DFT results

Ru diffusion along the Σ5 (001) twist grain boundary in fcc Ir | RPBE (remark: the same calculation in r2SCAN missed its lab check; not relaxed in its magnetic state) | segregation energy from its most stable site in bulk Ir (negative if bound) -0.04 eV
interphase-boundary diffusion of Au along coincidence-matched Ir(111)/O-terminated α-quartz SiO2(0001), surface cell ratio 13:4, misorientation 13.9°, ε1 = -0.4% and ε2 = -0.4% in SiO2 | RPBE (remark: the same calculation in r2SCAN missed its lab check; an idealized interface) | segregation energy from its most stable site in bulk Ir (negative if bound) -1.54 eV
N migration along the coincidence-lattice interface of Ir(111) with Si-terminated 3C-SiC(111), surface cell ratio 4:3, misorientation 30°, ε1 = 1.9% and ε2 = 1.9% in SiC | RPBE (remark: the same calculation in r2SCAN missed its lab check; an idealized interface) | segregation energy from its most stable site in bulk Ir (negative if bound) -1.68 eV
interfacial diffusion of Cu along the Ti-terminated Ir(111)–TiN(111) coincidence boundary, surface cell ratio 16:13, misorientation 13.9°, ε1 = 0.8% and ε2 = 0.8% in TiN | DFT-r2SCAN (remark: this method missed its lab check; an idealized interface; metastable, as the host can rebuild around the defect) | segregation energy from its most stable site in bulk Ir (negative if bound) -0.28 eV